trigonal GaAlBP3 in P3m1, -0.75% isotropic strain within the (0001) plane; TASK; computed smallest valence-to-conduction band gap at the same k-point: 1.789 eV
orthorhombic Ba2GeSe4 in Ama2; r2SCAN+SOC; computed smallest valence-to-conduction band gap at the same k-point: 2.335 eV
rutile GeO2 in P42/mnm, +6.75% shear strain between [001] and [110]; rSCAN; computed smallest valence-to-conduction band gap at the same k-point: 2.408 eV [measured: unstrained GeO2 (rutile, P42/mnm): band gap 4.68 eV]
monoclinic ZnBi2F8 (zinc bismuth fluoride) in C2/m; B1WC; computed smallest valence-to-conduction band gap at the same k-point: 6.103 eV